SCAN predicts that monoclinic Al2 As5 B2 In4 Sb3 (C2, No. 5) (remark: doubtful: it includes the strain energy of another functional's geometry) has an energy difference ΔE with respect to the Amm2 ordered configuration of -3.468 meV/atom.
PW91 predicts that monoclinic ordered Hf0.5Zr0.5ReSi (Pm, No. 6) (remark: doubtful: it includes the strain energy of another functional's geometry) has an energy difference ΔE with respect to the Amm2 ordered configuration of -0.236 meV/atom.
PBE predicts that tetragonal ordered Ba0.5Sr0.5ZrO3 (P4/mmm, No. 123) (remark: doubtful: it includes the strain energy of another functional's geometry) has an energy difference ΔE with respect to the Amm2 ordered configuration of 2.004 meV/atom.
PBEsol gives BAl3As4 (P-43m) an energy difference ΔE with respect to the Amm2 ordered configuration of -25.41 meV/atom.
PBE predicts that tetragonal ordered Hf0.25Zr0.75O2 (P-42m, No. 111) has an energy difference ΔE with respect to the Amm2 ordered configuration of 0.078 meV/atom.
PET-OMat-S (machine-learned potential) predicts that monoclinic ordered Ta0.5Nb0.5B (P21/m, No. 11) (P21/m order with 60% unlike pairs) has an energy difference ΔE with respect to the Amm2 ordered configuration of 0.784 meV/atom.
PET-MAD-S 1.6 (machine-learned potential) predicts that orthorhombic ordered In1.5Al0.5PN (Imm2, No. 44) has an energy difference ΔE with respect to the Amm2 ordered configuration of -6.986 meV/atom.
r2SCAN predicts that tetragonal ordered Ba0.5Sr0.5TiO3 (P4/mmm, No. 123) (remark: doubtful: it includes the strain energy of another functional's geometry) has an energy difference ΔE with respect to the Amm2 ordered configuration of 5.504 meV/atom.
TPSS predicts that orthorhombic Mo1 O1 S3 W1 (Imma, No. 74) (remark: doubtful: it includes the strain energy of another functional's geometry) has an energy difference ΔE with respect to the Amm2 ordered configuration of 62.20 meV/atom.
PET-OMat-S (machine-learned potential) predicts that orthorhombic As2 Ga4 N1 P1 (Amm2, No. 38) (Imm2 order with 50% unlike pairs) has an energy difference ΔE with respect to the Amm2 ordered configuration of -0.383 meV/atom.
PET-OMat-S (machine-learned potential) gives monoclinic Nb2 Ta1 W3 (P2/m, No. 10) an energy difference ΔE with respect to the Amm2 ordered configuration of -6.869 meV/atom.
SevenNet-0 (machine-learned potential) predicts that cubic K1 La1 O6 Ti2 (Fm-3m, No. 225) (remark: doubtful: the cells may differ in a second way, such as a distortion that only some of them made, so their differences needn't come from the stated change) has an energy difference ΔE with respect to the Amm2 ordered configuration of 54.55 meV/atom.